Calculated properties

melt-quenched amorphous InGaZnO4 (quench rate 3 K/ps), O atom (bonded to 2 In and 2 Ga; 3.84 Å from the defect) at interstitial H (charge -1; as a hydroxyl; nearest metals Ga at 2.4 Å, Ga at 2.5 Å, Zn at 2.5 Å, Ga at 2.6 Å and In at 2.7 Å); LAK on r²SCAN geometries (remark: such values missed their lab check; a learned potential made the glass; metals trap two of the electrons, and in HSE06 such forms are almost never as stable as charge +1; includes a lasting rearrangement of the glass); ¹⁷O quadrupolar coupling constant C_Q: -3.31 MHz
free-standing (101) slab of polar orthorhombic (Pca21) HfO2 with 16 cation layers, bulk polarization along c, pristine surfaces, named by the polarization of the unrelaxed slab; one-shot HSE06 on r²SCAN+rVV10 orbitals and geometries (remark: not checked against measurements); energy of the parent bulk crystal relative to the bulk monoclinic (P21/c) phase: 71.9 meV per cation
H2S adsorbed on dehydrated a-SiO2 with strained, exposed Si sites and a free OH density of 1.4 nm⁻², coverage 0.69 × 10¹⁴ cm⁻², molecular state; RPA+rSE@PBEsol//r²SCAN+rVV10 (remark: the same calculation in CCSD(T)-corrected RPA+rSE missed its lab check; one small patch, and a learned potential made the glass; the surface is metastable, as it has a lower form); binding energy to the surface (negative if bound): -0.49 eV
pre-reaction complex of the gas-phase protolysis RhCl3 + HI → RhCl2I + HCl, calculated as a singlet; r²SCAN-D4//ωB97X-D3(BJ) (remark: not checked against measurements; a ground state's spin is unsure); enthalpy at 298 K with respect to the infinitely separated reactants: -54.0 kJ/mol
Si(100)-(2×1), with one H on each dimer atom, reaction Si-H* + AlMe3 → Si-AlMe2* + CH4 (ligand exchange on a hydrogen-ended surface), 1.18 nm² cell; HSE06-D3(BJ)//r²SCAN+rVV10 (remark: not checked against measurements); adsorption energy before reaction (negative if bound): -0.61 eV; ΔE_rxn from the separated reactants to the separated products: -0.87 eV; reaction energy excluding product desorption (separated reactants to adsorbed products): -1.09 eV; energy of desorption of the gaseous product: 0.22 eV
I transfer from adsorbed cyclo[CH(SiI)CHCHCHCH] to the Si-terminated tetragonal MoSi2(112) surface to form adsorbed cyclo[CH(Si)CHCHCHCH]; harmonic transition-state theory on rev-vdW-DF2 (remark: this method missed its lab check on barriers; close to its periodic image, so may depend on the cell's size; the saddle is mainly another motion than the bond's breaking); log₁₀ of the forward rate constant kf (s⁻¹) at 200 °C: 7.7; log₁₀ of the forward rate constant kf (s⁻¹) at 300 °C: 8.8; log₁₀ of the forward rate constant kf (s⁻¹) at 400 °C: 9.5; log10 kb (s⁻¹ per site, unit coverages) at 300 °C: 7.9
V_O near the Al2O3/Si(001) interface, 1.4 Å into the amorphous Al2O3 from interface 1, the upper (001) face of Si against Al2O3, total charge +1, reaction: H in the O vacancy → the vacancy + H on a nearby anion; DFT (r2SCAN) (remark: one path at one site in one model; not checked against measurements); forward barrier height: 2.49 eV; reverse barrier: 0.08 eV; energy of reaction (final minus initial state): 2.41 eV
free pair of neutral germanium and lutetium atoms, in the lowest electronic state located; scalar-relativistic r²SCAN; energy difference ΔE between the second-lowest and lowest electronic configurations found at a separation of 0.6 Å: 0.03 eV; energy difference ΔE between the second-lowest and lowest electronic configurations found at a separation of 0.7 Å: 0.26 eV; energy difference ΔE between the second-lowest and lowest electronic configurations found at a separation of 0.8 Å: 0.11 eV; energy difference ΔE between the second-lowest and lowest electronic configurations found at a separation of 1 Å: 0.41 eV; energy difference ΔE between the second-lowest and lowest electronic configurations found at a separation of 1.1 Å: 0.22 eV; energy difference ΔE between the second-lowest and lowest electronic configurations found at a separation of 1.2 Å: 0.70 eV
Ru (P63/mmc), unsupported nanowire of diameter 0.8 nm with its axis along [0001], made, 16 atoms per unit cell; RPBE on rescaled r²SCAN geometries; density of states at the Fermi level: 1.50 states/(eV atom)
aqueous [CrO2F4]²⁻, octahedral, singlet; B3LYP-D4/C-PCM with 12 explicit outer waters; d_avg(Cr–F): 1.950 angstrom; average Cr–O(oxo) bond length: 1.568 angstrom; number of solute–outer water hydrogen bonds with the solute as donor: 0.00; number of H-bonds accepted by the solute from the outer waters: 6
the gas-phase ion-pair formation e⁻ + CoCl3 → CoCl2⁺ + Cl⁻ + e⁻; CCSD(T)//ωB97X-D3(BJ) (remark: not checked against measurements); thermodynamic threshold (T = 0 K): 8.91 eV
amorphous InGaZnO_x (In/Ga/Zn molar ratio 1/4/1), Zn atom (bonded to 4 O; 3.42 Å from the defect) at an O vacancy (charge +2; the missing O was bonded to 1 In and 2 Ga; nearest metals Ga at 2.6 Å, In at 2.7 Å, Ga at 3.1 Å, Ga at 3.3 Å and Zn at 3.4 Å); DFT (r2SCAN) (remark: not checked against measurements; a learned potential made the glass; includes a lasting rearrangement of the glass; without the cell's charged background, about 0.2 eV higher per unit of positive charge; with the core hole its sign may differ); initial-state Zn 1s core-level shift (CLS) from the mean Zn binding energy in the defect-free film: 0.35 eV; change in the atom's initial-state Zn 1s binding energy on introducing the defect: -0.12 eV